First-principles data

Ca4PdAg (P4/mcc) was studied in r2SCAN, where its lattice constant a equals 7.317 Å, its unit-cell parameter c equals 6.583 Å, its ρ equals 3.530 g/cm3, its average nearest-neighbor distance ⟨d<sub>NN</sub>⟩ equals 3.094 Å and its minimum interatomic distance equals 3.065 Å.